Simulation summary

compound  symmetry  case  method  remark  E_surf [J/m2]
Co₂PtSi₆(001) surface  Immm, no. 71  17.3 Å thick  r²SCAN  -  1.95
Pb2SSe  R-3m  (11-20) surface, 8.6 Å film  GGA-PBEsol  doubtful: it includes the strain energy of another functional's geometry  0.35
Ge₂NiRu(001) surface  P2₁, no. 4  4.7 Å thick  SevenNet-l3i5 (machine-learned potential)  -  0.87
N₄NaScZn₄(100) surface  P2/m, no. 10  17.3 Å thick  GGA-PBE  doubtful: it includes the strain energy of another functional's geometry  0.80
CoFe(001) surface  Imma, no. 74  4.0 Å thick  MACE-MPA-0 (machine-learned potential)  -  2.17
Nb2CN  Imm2  (100) surface, 9.0 Å film  GGA-PBE  -  2.65
delafossite PdCoO2  R-3m  (11-20) surface, 5.6 Å film  PET-MAD-S 1.6 (machine-learned potential)  -  1.98
MoTaW₂(001) surface  C2/c, no. 15  9.0 Å thick  r2SCAN+rVV10  doubtful: it includes the strain energy of another functional's geometry  3.47